DFT results

Calculations on Ti3Se4 in P63/m with HSE06 hybrid DFT (remark: doubtful: the average over energy may be far from the value at the Fermi level itself, and can even change the other way) yield a density of states N(E) averaged over approximately E_F ± 0.4 eV of 0.342 states/eV per atom.